Compound, Space group, Case, Method, Remark, Formation energy per atom [eV atom⁻¹], measured
Ba4SSe3, P4/mmm, -, PET-OMat-S (machine-learned potential), -, -2.1, -
Ga5N3As2, R3m, -, r²SCAN, -, -0.2, -
Zn2Cd5Te7, #44, -, GGA-PBEsol, -, -0.4, -
ordered AgBTe0.5SSe0.5, #5, -, r²SCAN, -, -0.2, -
Zr3CuPd2Al3, #189, -, SevenNet-0 (machine-learned potential), doubtful: it relaxed to a cell whose proportions differ from the given one's by over 8%, -0.7, -
HfPtSi, #189, -, r²SCAN, -, -1.1, -
Y3Zn2, #65, -, SOGGA, -, -0.2, -
Nb3VC2N2, #166, -, HSE06, doubtful: it includes the strain energy of another functional's geometry, -0.8, -
Ag2SnSTe2, #36, -, r²SCAN, -, -0.2, -
ordered ScSe0.5Te0.5, #166, -, SCAN, -, -1.5, -
MgLaCuP2, #156, -, GGA-PBEsol, -, -0.9, -
WNi2Au, #123, -, r²SCAN+rVV10, -, 0.1, -
PbSn3Te2Se2, Cmmm, -, MACE-MPA-0 (machine-learned potential), -, -0.4, -
CuYGeS4, #82, -, r²SCAN, doubtful: it relaxed to a cell whose proportions differ from the given one's by over 8%, -1.0, -
Ta2PtAl3, #166, -, mBEEF, -, -0.7, -
ScGaWO6, #163, -, LDA, doubtful: it includes the strain energy of another functional's geometry, -2.7, -
HfTaTi2N4, #47, -, GGA-PBEsol, -, -1.7, -
LiYOSe, #160, -, SevenNet-0+D3(BJ) (machine-learned potential), doubtful: it relaxed to a cell whose proportions differ from the given one's by over 8%, -2.3, -
Ba3Au2Zn2As4, #164, -, HSE06, -, -0.9, -
Rb2BaSnI6, #146, -, HSE06, -, -1.5, -
PtNiB2, Pmn21, -, HSE06, -, -0.1, -
ordered Sr0.5Ca0.5O, #123, 1 + 1 superlattice, r²SCAN, -, -3.1, -
ZnP2, P-3m1, -, HSE06, doubtful: it includes the strain energy of another functional's geometry, 0.2, "ZnP2 (tetragonal, P41212): formation enthalpy = -101.7 kJ/mol (298 K)"
BSi2As, #122, -, r²SCAN, -, -0.1, -
CGe2Si2, #160, -, HSE06, doubtful: it includes the strain energy of another functional's geometry, 0.4, -
BaAgAuSiSe4, #5, -, r²SCAN, -, -0.9, -
BeCdZn2Te4, P-4m2, -, GGA-PBEsol, -, -0.4, -
RbKLiP, #186, -, GGA-PBEsol, -, -0.3, -
As2SSe2, #71, -, MACE-MPA-0 (machine-learned potential), -, 0.0, -
LuBi2O4Cl, #123, -, r²SCAN, -, -2.2, -
Mg2Sc2Cu3Zn, P-4m2, -, GGA-PBEsol, -, -0.2, -
ordered AlAs0.2Sb0.8, #160, -, PET-MAD-S 1.6 (machine-learned potential), -, -0.3, -